According to ωB97M-V/SMD//B3LYP-D4 with no outer waters, the aqueous conversion of [Nb(C4H4O6)(OH)3(H2O)] (distorted octahedral, singlet, ligand bound by 1 alcohol O and 1 carboxyl O, protonated at alcohol O and carboxyl O) to [NbO(C4H4O6)(OH)(H2O)2] (octahedral, singlet, ligand bound by 1 alcohol O and 1 carboxyl O, protonated at alcohol O and carboxyl O) (balanced by liquid water; ligand, in any protonation state: L-tartrate) (remark: not checked against measurements) has a standard free energy change ΔG° at 25 °C of 6.8 kJ/mol. At the LC-ωPBE-D3(BJ)/SMD//B3LYP-D4 with no outer waters level, the aqueous conversion of [BiF2(OH)(H2O)2] (distorted square pyramidal, singlet) to [BiF2(OH)(H2O)3] (octahedral, singlet) (any H2O consumed or released counted as liquid water) (remark: not checked against measurements) shows a standard free energy change ΔG° at 25 °C of 12.0 kJ/mol. At the r2SCAN-D4/SMD//B3LYP-D4 with no outer waters level, the aqueous conversion of [Zn(NH2OH)2(H2O)4]²⁺ (octahedral, singlet, ligand bound by 1 O on N and 1 amine N, protonated at O on N and amine N) to [Zn(NH2OH)2(H2O)4]²⁺ (octahedral, singlet, ligand bound by 1 O on NH and 1 amine N, protonated at O on N and coordinated O on N) (ligand, in any protonation state: hydroxylamine) (remark: not checked against measurements; a structure keeps a stray imaginary mode) shows a standard free energy change ΔG° at 25 °C of 24.7 kJ/mol. At the LC-ωPBE-D3(BJ)/SMD//B3LYP-D4 with no outer waters level, the aqueous conversion of [VO2(C2H4O2)(H2O)3]⁺ (distorted octahedral, singlet, ligand bound by 1 carboxyl O, protonated at carboxyl O) to [VO(C2H3O2)(OH)(H2O)2]⁺ (octahedral, singlet, ligand bound by 2 carboxyl O) (balanced by liquid water; ligand, in any protonation state: acetate) (remark: not checked against measurements) shows a standard free energy change ΔG° at 25 °C of 8.0 kJ/mol. At the LC-ωPBE-D3(BJ)/SMD//B3LYP-D4 with no outer waters level, the aqueous conversion of [Ce(C2O4)(H2O)6]²⁺ (square antiprismatic, singlet, ligand bound by 2 carboxyl O) to [Ce(C2HO4)(OH)(H2O)6]²⁺ (tricapped trigonal prismatic, singlet, ligand bound by 2 carboxyl O, protonated at carboxyl O) (balanced by liquid water; ligand, in any protonation state: oxalate) (remark: not checked against measurements) shows a standard free energy change ΔG° at 25 °C of 21.1 kJ/mol. At the ωB97M-V/SMD//B3LYP-D4 with no outer waters level, the aqueous conversion of [Ce(C2H3O2)(H2O)7]²⁺ (tricapped trigonal prismatic, doublet, ligand bound by 2 carboxyl O) to [Ce(C2H3O2)(H2O)7]²⁺ (dodecahedral, doublet, ligand bound by 1 carboxyl O) (ligand, in any protonation state: acetate) (remark: not checked against measurements) shows a standard free energy change ΔG° at 25 °C of 3.1 kJ/mol. At the PBE0-D3(BJ)/SMD//B3LYP-D4 with no outer waters level, the aqueous conversion of [SnCl(OH)(H2O)2] (seesaw, singlet) to [SnCl(OH)] (bent, singlet) (any H2O consumed or released counted as liquid water) (remark: not checked against measurements) shows a standard free energy change ΔG° at 25 °C of 7.9 kJ/mol. According to r2SCAN-D4/SMD//B3LYP-D4 with no outer waters, the aqueous conversion of [In(C3H2O4)(OH)(H2O)3] (octahedral, singlet, ligand bound by 2 carboxyl O) to [In(C3H3O4)(OH)2(H2O)3] (octahedral, singlet, ligand bound by 1 carboxyl O, protonated at carboxyl O) (balanced by liquid water; ligand, in any protonation state: malonate) (remark: not checked against measurements) has a standard free energy change ΔG° at 25 °C of 24.1 kJ/mol. At the r2SCAN-D4/SMD//B3LYP-D4 with no outer waters level, the formation of trigonal-bipyramidal [SnCl3(OH)2]⁻(aq) from octahedral [SnCl3(OH)2(H2O)]⁻(aq) (both singlets) (any H2O consumed or released counted as liquid water) (remark: not checked against measurements) shows a standard free energy change ΔG° at 25 °C of 5.2 kJ/mol. According to PBE0-D3(BJ)/SMD//B3LYP-D4 with no outer waters, the aqueous conversion of [CrCl2(OH)3(H2O)]²⁻ (octahedral, quartet) to [CrCl2(OH)3]²⁻ (square pyramidal, quartet) (any H2O consumed or released counted as liquid water) (remark: not checked against measurements) has a standard free energy change ΔG° at 25 °C of 9.2 kJ/mol. At the PBE0-D3(BJ)/SMD//B3LYP-D4 with no outer waters level, the aqueous conversion of [Ru(C4H13N3)(H2O)3]³⁺ (octahedral, doublet, ligand bound by 3 amine N) to [Ru(C4H14N3)(OH)(H2O)3]³⁺ (octahedral, doublet, ligand bound by 2 amine N, protonated at amine N) (balanced by liquid water; ligand, in any protonation state: diethylenetriamine) (remark: not checked against measurements) shows a standard free energy change ΔG° at 25 °C of 15.3 kJ/mol. According to LC-ωPBE-D3(BJ)/SMD//B3LYP-D4 with no outer waters, the aqueous conversion of [MoO3F(H2O)]⁻ (distorted trigonal bipyramidal, singlet) to [MoO3F]⁻ (tetrahedral, singlet) (balanced by liquid water) (remark: not checked against measurements) has a standard free energy change ΔG° at 25 °C of -20.1 kJ/mol. According to ωB97M-V/SMD//B3LYP-D4 with no outer waters, the aqueous conversion of [Cr(C2H8N2)(H2O)4]³⁺ (octahedral, quartet, ligand bound by 2 amine N) to [Cr(C2H9N2)(OH)(H2O)4]³⁺ (octahedral, quartet, ligand bound by 1 amine N, protonated at amine N) (balanced by liquid water; ligand, in any protonation state: ethylenediamine) (remark: not checked against measurements) has a standard free energy change ΔG° at 25 °C of 4.8 kJ/mol. According to ωB97M-V/SMD//B3LYP-D4 with 12 explicit outer waters and a learned potential's vibrations, the aqueous conversion of [Sn(C3H4N2)(H2O)3]²⁺ (seesaw, singlet, ligand bound by 1 ring N, protonated at ring N) to [Sn(C3H4N2)(H2O)5]²⁺ (pentagonal pyramidal, singlet, ligand bound by 1 ring N, protonated at ring N) (balanced by liquid water; ligand, in any protonation state: imidazole) (remark: not checked against measurements; unsure by about 10 kJ/mol) has a standard free energy change ΔG° at 25 °C of 16.0 kJ/mol. At the ωB97M-V/SMD//B3LYP-D4 with no outer waters level, aqueous [AlF2(OH)(H2O)3] (oct, singlet) → [AlF2(OH)(H2O)2] (TBP, singlet) conversion (any H2O consumed or released counted as liquid water) (remark: not checked against measurements) shows a standard free energy change ΔG° at 25 °C of -9.5 kJ/mol. According to PBE0-D3(BJ)/SMD//B3LYP-D4 with no outer waters, the aqueous conversion of [Zn(C10H12N2O8)]²⁻ (distorted octahedral, singlet, ligand bound by 2 amine N and 4 carboxyl O) to [Zn(C10H12N2O8)(H2O)]²⁻ (octahedral, singlet, ligand bound by 2 amine N and 3 carboxyl O) (balanced by liquid water; ligand, in any protonation state: ethylenediaminetetraacetate) (remark: not checked against measurements) has a standard free energy change ΔG° at 25 °C of 14.4 kJ/mol. At the r2SCAN-D4/SMD//B3LYP-D4 with no outer waters level, the aqueous conversion of [Cu(C6H4O2)(H2O)2] (distorted tetrahedral, doublet, ligand bound by 2 phenolic O) to [Cu(C6H4O2)(H2O)] (T-shaped, doublet, ligand bound by 2 phenolic O) (balanced by liquid water; ligand, in any protonation state: catecholate) (remark: not checked against measurements; a ligand is largely a radical, so the oxidation state is only formal) shows a standard free energy change ΔG° at 25 °C of 11.1 kJ/mol. At the LC-ωPBE-D3(BJ)/SMD//B3LYP-D4 with no outer waters level, the aqueous conversion of [Fe(NH3)3(H2O)3]³⁺ (octahedral, sextet) to [Fe(NH3)3(H2O)4]³⁺ (capped octahedral, sextet) (any H2O consumed or released counted as liquid water) (remark: not checked against measurements) shows a standard free energy change ΔG° at 25 °C of 50.0 kJ/mol. At the r2SCAN-D4/SMD//B3LYP-D4 with no outer waters level, the aqueous conversion of [YF4(H2O)3]⁻ (distorted capped trigonal prismatic, singlet) to [YF4(H2O)2]⁻ (octahedral, singlet) (any H2O consumed or released counted as liquid water) (remark: not checked against measurements) shows a standard free energy change ΔG° at 25 °C of -11.3 kJ/mol. According to ωB97M-V/SMD//B3LYP-D4 with no outer waters, the aqueous conversion of [Ru(C6H5O7)(OH)(H2O)2]⁻ (octahedral, doublet, ligand bound by 1 alcohol O and 2 carboxyl O, protonated at carboxyl O) to [Ru(C6H4O7)(H2O)3]⁻ (octahedral, doublet, ligand bound by 1 alcohol O and 2 carboxyl O) (balanced by liquid water; ligand, in any protonation state: citrate) (remark: not checked against measurements) has a standard free energy change ΔG° at 25 °C of 15.5 kJ/mol. At the PBE0-D3(BJ)/SMD//B3LYP-D4 with no outer waters level, the aqueous conversion of [TaCl2(OH)3(H2O)] (octahedral, singlet) to [TaOCl2(OH)(H2O)2] (octahedral, singlet) (any H2O consumed or released counted as liquid water) (remark: not checked against measurements) shows a standard free energy change ΔG° at 25 °C of 7.6 kJ/mol. At the PBE0-D3(BJ)/SMD//B3LYP-D4 with no outer waters level, the aqueous conversion of [Sn(SO4)(H2O)3] (distorted seesaw, singlet, ligand bound by 1 sulfuryl O) to [Sn(SO4)(H2O)2] (trigonal pyramidal, singlet, ligand bound by 1 sulfuryl O) (balanced by liquid water; ligand, in any protonation state: sulfate) (remark: not checked against measurements) shows a standard free energy change ΔG° at 25 °C of -0.1 kJ/mol. At the r2SCAN-D4/SMD//B3LYP-D4 with no outer waters level, the aqueous conversion of [NbO(C3H2O4)(OH)(H2O)2] (distorted octahedral, singlet, ligand bound by 2 carboxyl O) to [NbO(C3H3O4)(OH)2(H2O)2] (octahedral, singlet, ligand bound by 1 carboxyl O, protonated at carboxyl O) (balanced by liquid water; ligand, in any protonation state: malonate) (remark: not checked against measurements) shows a standard free energy change ΔG° at 25 °C of -2.6 kJ/mol. At the ωB97M-V/SMD//B3LYP-D4 with no outer waters level, the aqueous conversion of [Hf(H2O)8]⁴⁺ (square antiprismatic, singlet) to [Hf(H2O)9]⁴⁺ (tricapped trigonal prismatic, singlet) (any H2O consumed or released counted as liquid water) (remark: not checked against measurements) shows a standard free energy change ΔG° at 25 °C of 25.0 kJ/mol. At the ωB97M-V/SMD//B3LYP-D4 with no outer waters level, the aqueous conversion of [In(C5HF6O2)(H2O)4]²⁺ (octahedral, singlet, ligand bound by 2 carbonyl O) to [In(C5HF6O2)(H2O)6]²⁺ (square antiprismatic, singlet, ligand bound by 2 carbonyl O) (balanced by liquid water; ligand, in any protonation state: hexafluoroacetylacetonate) (remark: not checked against measurements) shows a standard free energy change ΔG° at 25 °C of 20.2 kJ/mol. According to PBE0-D3(BJ)/SMD//B3LYP-D4 with no outer waters, the aqueous conversion of [Ga(C2H5O7P2)(OH)(H2O)2]⁻ (trigonal bipyramidal, singlet, ligand bound by 2 phosphoryl O, protonated at alcohol O and phosphoryl O) to [Ga(C2H6O7P2)(OH)2(H2O)]⁻ (trigonal bipyramidal, singlet, ligand bound by 2 phosphoryl O, protonated at alcohol O and phosphoryl O ×2) (balanced by liquid water; ligand, in any protonation state: 1-hydroxyethane-1,1-diphosphonate) (remark: not checked against measurements) has a standard free energy change ΔG° at 25 °C of 7.1 kJ/mol. According to LC-ωPBE-D3(BJ)/SMD//B3LYP-D4 with no outer waters, the aqueous conversion of [TiOF(OH)3]²⁻ (distorted square pyramidal, singlet) to [TiF(OH)5]²⁻ (octahedral, singlet) (any H2O consumed or released counted as liquid water) (remark: not checked against measurements) has a standard free energy change ΔG° at 25 °C of 31.1 kJ/mol. At the PBE0-D3(BJ)/SMD//B3LYP-D4 with no outer waters level, the aqueous conversion of [In(NH3)2(OH)(H2O)3]²⁺ (distorted octahedral, singlet) to [In(NH3)2(OH)(H2O)4]²⁺ (pentagonal bipyramidal, singlet) (any H2O consumed or released counted as liquid water) (remark: not checked against measurements) shows a standard free energy change ΔG° at 25 °C of 25.4 kJ/mol. According to PBE0-D3(BJ)/SMD//B3LYP-D4 with no outer waters, the aqueous conversion of [Ru(C10H12N2O8)(H2O)]⁻ (octahedral, doublet, ligand bound by 2 amine N and 3 carboxyl O) to [Ru(C10H12N2O8)(H2O)2]⁻ (octahedral, doublet, ligand bound by 2 amine N and 2 carboxyl O) (balanced by liquid water; ligand, in any protonation state: ethylenediaminetetraacetate) (remark: not checked against measurements) has a standard free energy change ΔG° at 25 °C of 32.8 kJ/mol. At the ωB97M-V/SMD//B3LYP-D4 with no outer waters level, the aqueous conversion of [MoO2(O2)(H2O)2] (roughly trigonal prismatic, singlet, ligand bound by 2 O) to [MoO(O2)(OH)2(H2O)2] (pentagonal bipyramidal, singlet, ligand bound by 2 O) (balanced by liquid water; ligand, in any protonation state: peroxide) (remark: not checked against measurements) shows a standard free energy change ΔG° at 25 °C of 10.6 kJ/mol. According to PBE0-D3(BJ)/SMD//B3LYP-D4 with no outer waters, the conversion of singlet octahedral [ZnF(H2O)5]⁺ to singlet trigonal bipyramidal [ZnF(H2O)4]⁺ in aqueous solution (any H2O consumed or released counted as liquid water) (remark: not checked against measurements) has a standard free energy change ΔG° at 25 °C of 0.7 kJ/mol. According to r2SCAN-D4/SMD//B3LYP-D4 with no outer waters, the aqueous conversion of [Au(C2H8NO)(OH)(H2O)2]³⁺ (square planar, singlet, ligand bound by 1 amine N, protonated at alcohol O ×2) to [Au(C2H7NO)(H2O)3]³⁺ (square planar, singlet, ligand bound by 1 amine N, protonated at alcohol O) (balanced by liquid water; ligand, in any protonation state: ethanolamine) (remark: not checked against measurements; a structure keeps a stray imaginary mode) has a standard free energy change ΔG° at 25 °C of 5.6 kJ/mol.